Simulation summary

compound & space group & system & method & result \\
\hline
A15 Mo3Ga & - & (210) face & r2SCAN meta-GGA & workfunction 4.47 eV \\
YScWN4 & Pnma & - & HSE06 hybrid DFT & calculated smallest direct gap 3.32 eV; calculated E_gap with SO coupling 3.13 eV \\
MoCoSi & Pnma & - & r2SCAN meta-GGA & net magnetic moment μ 0.30 Bohr magnetons per atom \\
KScO2 & Pna21 & - & HSE06 hybrid DFT & calculated smallest direct gap 5.15 eV \\
KMn2(PO4)3 & R-3 & - & r2SCAN+U & D_calc 3.43 g/cc; energy above the lowest-energy combination of other phases -1 meV/atom \\
CsMgAs & P4/nmm & - & r2SCAN meta-GGA & D_calc 4.14 g/cc; energy above the lowest-energy combination of other phases -137 meV/atom; cohesive energy per atom 2.59 eV per atom \\
PdMo13S26 & P-1 & (0001) surface & r2SCAN+rVV10 & IP 5.42 eV \\
Mg5RhPd5Bi & Pmmm & - & r2SCAN meta-GGA & V/N 16.4 Å^3/atom \\